Computed values

We ran r²SCAN on the (111) surface of B2 ScMg in Pm-3m (ending in half a plane of Sc over Mg) and found that its WF is 3.30 eV.

We ran r²SCAN on a (100) slab of C15 ThRu₂ (top layer Th, then 2 Ru) and found that its WF is 2.95 eV.

We ran r²SCAN on a (101) slab of La₃Ni₂P₂N₃ in I4/mmm, #139 (top layer a half-occupied layer of La, then Ni) and found that its WF is 2.81 eV.

We ran r²SCAN on a (111) slab of Ni₂FeGa in Fm-3m, #225 (top layer Ni, then Ga) and found that its WF is 4.16 eV.

When a (210) slab of Ta₃Ru₅B₂ in P4/mbm, #127 (top layer Ta, then Ta and TaRu₃) is calculated with r²SCAN, the WF is 4.61 eV.

We ran r²SCAN on the (111) surface of LaV2Al20 in Fd-3m (ending in 3 Al over VAl3) and found that its WF is 4.33 eV.

When the (112) surface of La2Ir3PtAl4 in P-4m2 (ending in IrAl over La2IrPtAl2) is calculated with r²SCAN, the WF is 3.85 eV.

When the (011) surface of Hf2ZrPtAu2Al3 in Amm2 (ending in Al over HfPtAl, Al, Au and Hf) is calculated with r²SCAN, the WF is 4.07 eV.

We ran r²SCAN on a (10-11) slab of MnFe₆Ga in P-6m2, #187 (top layer a half-occupied layer of Fe, then 2 Fe and FeGa) and found that its WF is 4.13 eV.

When a (101) slab of Sc₂MgTi in P4/mmm, #123 (top layer Sc, then Mg) is calculated with r²SCAN, the WF is 3.41 eV.

We ran r²SCAN on a (001) slab of NdRu₂Ge₂ in I4/mmm, #139 (top layer Ge, then 2 Ru) and found that its WF is 4.95 eV.

When a (103) slab of PrNi₂Ge₂ in I4/mmm, #139 (top layer Ni, then Ge) is calculated with r²SCAN, the WF is 3.97 eV.

We ran r²SCAN on a (01-12) slab of Zr₂NiAl₃ in R-3m, #166 (top layer a half-occupied layer of Zr, then 2 Al) and found that its WF is 3.67 eV.

We ran r²SCAN on a (01-12) slab of Ca₂MnIr₃ in R-3m, #166 (top layer a half-occupied layer of MnIr, then Ca) and found that its WF is 3.34 eV.

When a (001) slab of Mn₅Si₂ in P4₁2₁2, #92 (top layer Si (out of MnSi), then 2 Mn, MnSi, MnSi, 2 Mn, MnSi and 2 Mn) is calculated with r²SCAN, the WF is 4.43 eV.

When a (110) slab of NiAsSe in P2₁3, #198 (top layer a half-occupied layer of Se, then Ni₂AsSe) is calculated with r²SCAN, the WF is 5.14 eV.